According to r2SCAN+D3(BJ)-ATM, Ca4S3 [R-3m] has a formation energy of -2.15 eV per atom.
At the r2SCAN+SOC level, trigonal HgZn2S3 [No. 156] shows a CBM effective mass of 0.14 m_e.
According to PBEsol, monoclinic Hf2Sn2Ge4SO15 [No. 8] (middle pair) has a cell parameter a of 9.426 Å, a lattice constant b of 12.42 Å, a lattice parameter c of 10.34 Å and a minimum distance between the two sulfur atoms of 3.073 Å.
At the PBEsol level, the (11-20) surface of Hf2Ni3CuAl2 [P3m1] (6.1 Å film) shows a N(E) within ~0.2 eV of EF of 0.853 states/eV per atom.
At the LDA level, ZrTi2PdSi4 [Pm] (remark: doubtful: it includes the strain energy of another functional's geometry) shows a formation energy of -0.68 eV per atom.
At the MACE-MPA-0 (machine-learned potential) level, zirconium replacing copper in chalcopyrite CuBSe2 [No. 122] (1 in 8) shows a ΔE_sub of 0.10 eV.
According to r2SCAN, orthorhombic Ga5PSb4(100) surface [No. 44] (8.5 Å film) has an average nearest-neighbor distance of 2.523 Å, a film thickness (nucleus to nucleus) of 7.113 Å and a minimum distance between any two atoms of 2.322 Å.
At the PBEsol level, hafnium replacing scandium in cubic MgScNiCu [No. 216] (1 in 8) shows a ΔE_sub of 0.05 eV.